{"formula": "TaNbO5", "sg": "Pmc21", "case": "-1.5% biaxial strain in the (010) plane", "xc": "SevenNet-0 (machine-learned potential)", "strain energy E_s [meV/atom]": 1.419, "⟨σ_∥⟩ (tension positive) [GPa]": -0.842}
{"formula": "3C-SiC", "sg": "F-43m", "case": "at 5 GPa", "expt.": "SiC (3C, F-43m) at ambient pressure: band gap 2.39 eV", "xc": "LDA", "calculated band-gap energy [eV]": 1.3}